## MnSiAl (P4_2/mmc, no. 131)
PBEsol results
calculated Eg: 0.00 eV

## LiCsS (R-3m, no. 166)
TASK results
calculated Eg: 3.92 eV

## AgCu2AuSn2 (I4mm)
HISS+SOC results
calculated Eg: 0.00 eV

## zinc-blende cadmium(II) selenide (F-43m, no. 216), +3% [110] uniaxial strain
PBE0 results
calculated Eg: 2.04 eV
experimental value: unstrained CdSe (sphalerite, F-43m): band gap = 1.7 eV (300 K, direct)